LDA predicts that the (10-10) face of Nb2N3 (space group P-3m1, No. 164) (5.2 Å film) has a WF of 3.68 eV. PBEsol predicts that Pb6SSe3Te2 (space group P3m1, No. 156) has a calculated maximum gap around the Fermi energy of 0.321 eV and a calculated electronic gap between occupied and empty levels of 0.321 eV. PBE gives the neutral V_{C} defect in Si2CGe (space group P-4m2, No. 115) (32-atom cell, from the pure elements) (remark: doubtful) a formation enthalpy of 0.37 eV. optB88-vdW gives In3GaTeSe3 (space group Cm) (remark: doubtful: the gap is so narrow that the bands may be inverted) a conduction-band effective mass of 0.06 mₑ. PBE predicts that the (111) face of fcc cobalt (4.0 Å film) (remark: doubtful) has a γ_surf of 2.41 J/m². Measurements on Co (Fm-3m) find a mean surface energy of 2.282 J/m² (high temperature, near melting point). PBEsol gives the (11-20) face of ZrMoN2 (space group P-6m2, No. 187) (4.4 Å film) a mean nearest-neighbour (NN) spacing of 2.084 angstrom, a slab thickness d between the centres of the outermost atoms of 3.004 angstrom and a min. internuclear distance of 2.004 angstrom. AM05 gives Se substituting for S in LaCuOS (space group P4/nmm) (1 in 8) a calculated maximum gap around the Fermi energy of 1.617 eV and a calculated electronic gap between occupied and empty levels of 1.617 eV. Measurements on undoped LaCuOS (ZrCuSiAs type, P4/nmm) find a band gap of 3.1 eV (direct). PBEsol predicts that the (100) face of Sc2InN3 (space group C2/m, No. 12) (6.8 Å film) has a mean nearest-neighbour (NN) spacing of 2.226 angstrom, a slab thickness d between the centres of the outermost atoms of 4.535 angstrom and a min. internuclear distance of 2.191 angstrom. SevenNet-0 (machine-learned potential) predicts that the (010) face of Mg3CdO4 (space group C2/m, No. 12) (4.6 Å film) has a γ_surf of 1.87 J/m². WC gives AgAl (space group I41/amd) a calculated energy gap of 0.00 eV. r2SCAN predicts that an ultrathin sheet of W2Se3Te (space group Pmc2_1, No. 26) (2 layers) has a calculated minimum direct band gap of 1.159 eV. r2SCAN predicts that WMo3N4 (space group P-3m1) has an electronic density of states near the Fermi level (within about 0.4 eV) of 0.375 states/eV per atom.